Computed values

Crystal	Space group	Case	Method	Result	experiment
tetragonal CrNiF₆	I4/m	-	r2SCAN+U fit to orders, mean field	mean-field Curie temperature from energy mapping 150 K	-
TiVO4	C2221	-	r2SCAN+U fit to orders, mean field	mean-field Curie temperature from energy mapping 81 K	-
ilmenite-type MnNiO₃	-	transition: Curie	r2SCAN+U fit to orders	mean-field Curie temperature from energy mapping 307 K; paramagnetic Curie temperature θ_p by total-energy mapping of magnetic orders -184 K; magnon bandwidth from energy mapping 76 meV; spin-wave stiffness constant from a fit to the energies of magnetic configurations 559 meV Å²	-
monoclinic CrMn₂F₆	C2/m	transition: Curie	r2SCAN+U fit to orders, mean field	mean-field Curie temperature from energy mapping 34 K	-
double perovskite MnNiLa₂O₆	P2₁/c	transition: Curie	r2SCAN+U fit to orders, mean field	mean-field Curie temperature from energy mapping 383 K	-
orthorhombic MoCrO₄	Cmmm	transition: Curie	r2SCAN+U fit to orders, mean field	mean-field Curie temperature from energy mapping 273 K	-
SmMnO3	Pnma	-	r2SCAN+U fit to orders, mean field	mean-field Curie temperature from energy mapping 210 K	-
monoclinic Co₂MgO₃	C2/m	transition: Curie	r2SCAN+U fit to orders, mean field	mean-field Curie temperature from energy mapping 231 K	-
Ba3MnFe2O9	P63mc	transition: Curie	r2SCAN fit to orders	mean-field Curie temperature from energy mapping 222 K; paramagnetic Curie temperature θ_p by total-energy mapping of magnetic orders -2 K; magnon bandwidth from energy mapping 69 meV; spin-wave stiffness constant from a fit to the energies of magnetic configurations 111 meV Å²	-
GdFeO3-type TiYO₃	-	-	r2SCAN fit to orders, mean field	mean-field Curie temperature from energy mapping 187 K	-
rhombohedral MnNiAc₂O₆	R-3	transition: Curie	r2SCAN+U fit to orders, mean field	mean-field Curie temperature from energy mapping 496 K	-
Ni3Fe2TeO9	P63cm	transition: Curie	r2SCAN fit to orders	mean-field Curie temperature from energy mapping 387 K; paramagnetic Curie temperature θ_p by total-energy mapping of magnetic orders -330 K; magnon bandwidth from energy mapping 106 meV; spin-wave stiffness constant from a fit to the energies of magnetic configurations 366 meV Å²	-
rhombohedral Mn₂S₆O₂₁	R3	transition: Curie	r2SCAN fit to orders	mean-field Curie temperature from energy mapping 39 K; paramagnetic Curie temperature θ_p by total-energy mapping of magnetic orders 35 K; magnon bandwidth from energy mapping 11 meV; spin-wave stiffness constant from a fit to the energies of magnetic configurations 30 meV Å²	-
FeCrO3	R-3	transition: Curie	r2SCAN+rVV10 fit to orders, mean field	mean-field Curie temperature from energy mapping 807 K	-
rhombohedral MnNiS₂	R-3m	transition: Curie	r2SCAN fit to orders, mean field	mean-field Curie temperature from energy mapping 815 K	-
monoclinic MnCa₂Cl₆	C2/m	transition: Curie	r2SCAN+U fit to orders, mean field	mean-field Curie temperature from energy mapping 13 K	-
Mn2VO6	P42/mnm	transition: Curie	r2SCAN+U fit to orders	mean-field Curie temperature from energy mapping 279 K; paramagnetic Curie temperature θ_p by total-energy mapping of magnetic orders 92 K; magnon bandwidth from energy mapping 289 meV; spin-wave stiffness constant from a fit to the energies of magnetic configurations 66 meV Å²	-
NiCoFe4O8	C2/m	transition: Curie	r2SCAN+U fit to orders, mean field	mean-field Curie temperature from energy mapping 955 K	-
monoclinic FeF₂	C2/m	transition: Curie	r2SCAN+U+rVV10 fit to orders, mean field	mean-field Curie temperature from energy mapping 92 K	-
tetragonal VOF	P4₁2₁2	transition: Curie	r2SCAN fit to orders, mean field	mean-field Curie temperature from energy mapping 285 K	-
monoclinic CrSrF₆	C2/m	-	r2SCAN+U fit to orders, mean field	mean-field Curie temperature from energy mapping 8 K	-
orthorhombic CrRb₂F₄	Cmce	transition: Curie	r2SCAN+U fit to orders, mean field	mean-field Curie temperature from energy mapping 124 K	-
VO2	P21/c	transition: Curie	r2SCAN fit to orders	mean-field Curie temperature from energy mapping 233 K; paramagnetic Curie temperature θ_p by total-energy mapping of magnetic orders 233 K; magnon bandwidth from energy mapping 184 meV; spin-wave stiffness constant from a fit to the energies of magnetic configurations 252 meV Å²	Curie-Weiss temperature -720 K
monoclinic MnF₃	P2₁/c	transition: Curie	r2SCAN+U fit to orders	mean-field Curie temperature from energy mapping 273 K; paramagnetic Curie temperature θ_p by total-energy mapping of magnetic orders 273 K; magnon bandwidth from energy mapping 72 meV; spin-wave stiffness constant from a fit to the energies of magnetic configurations 60 meV Å²	MnF3 (C2/c): Curie-Weiss temperature 8 K (Curie-Weiss fit 90 to 290 K, magnetic susceptibility)